Formula, System, Theory, Remark, E_vac − E_CBM [eV]
zirconium disulphide, "ultrathin sheet, at the lattice parameters of PtS2", HSEsol, -, 5.26
lead monoselenide, "ultrathin sheet, +4.8% in-plane biaxial strain", HSE06@PBE, -, 3.28
SnBi2Se4, ultrathin sheet, DFT-PBE, doubtful, 5.57
Ge4NBr4Cl, sheet, SCAN, doubtful, 3.49
PbBi2Te4, ultrathin sheet, HSE06@PBE, -, 4.14
ZrPtS2Se2, "ultrathin sheet, +1.6% in-plane biaxial strain", DFT-r2SCAN, doubtful, 5.35
SnSSe, sheet, DFT-HSE06, doubtful, 4.97
HgSnBr6, sheet, PBE+D3(BJ), -, 5.00
In3GaSe3S, ultrathin sheet, HSE06@PBE, -, 4.01
HfTiSiGeTe8, ultrathin sheet, revPBE, doubtful, 4.00
Bi4Se3Te3, sheet, DFT-PBE, -, 4.78
Zr4SSe7, "ultrathin sheet, -1.5% in-plane biaxial strain", WC, -, 5.28
WSeTe, "ultrathin sheet, +2.4% in-plane biaxial strain", PBEsol+SOC, -, 3.96
BiGaSeTe2, ultrathin sheet, PBE0@PBE, -, 3.90
ZrTiSeS3O2, "sheet, +1% biaxial strain in its plane", DFT-PBEsol, doubtful, 4.59
InBr, sheet, HSE06@PBE, -, 2.47
Pb2SSe, "ultrathin sheet, uniaxially strained by +2% along a shortest lattice vector", DFT (LDA), doubtful, 3.60
aluminium nitride, "ultrathin sheet, -0.8% in-plane biaxial strain", DFT-PBE, -, 2.37
Sn2PtS2Se4, ultrathin sheet, DFT-PBE, -, 4.87
VSSe, "ultrathin sheet, +1% in-plane biaxial strain", BLYP, doubtful, 5.46
Ga2SbPSe6, ultrathin sheet, DFT-PBE, doubtful, 4.43
WS2, "sheet, +3% biaxial strain in its plane", DFT-PBEsol, -, 4.30
WSSe, "sheet, +0.8% biaxial strain in its plane", PBE0@PBE, doubtful, 3.49
HfTiS2Se2, "ultrathin sheet, -0.8% in-plane biaxial strain", revTPSS, -, 5.46
InGaSeTe, ultrathin sheet, DFT (LDA), doubtful, 4.76
HfSnSe4, ultrathin sheet, DFT-HSE06, "doubtful: the step to a band edge, which was taken from another method's bands, may not hold here", 6.10
Mo2SeTe3, "ultrathin sheet, -0.5% in-plane uniaxial strain perpendicular to the shortest lattice vector", RPBE, doubtful, 3.44
WMoS4, ultrathin sheet, DFT-PBEsol, -, 4.05
LaYGeI2, "ultrathin sheet, -1.5% in-plane biaxial strain", DFT-PBE, doubtful, 4.55
SnSiSSe3, ultrathin sheet, DFT-HSE06, doubtful, 5.47
Hf2ZrS4Se2, "ultrathin sheet, ε = +3.2% along the shortest lattice translation, zero transverse strain", DFT-PBEsol, -, 5.10
Ga2SeS, ultrathin sheet, DFT-PBE, doubtful, 4.15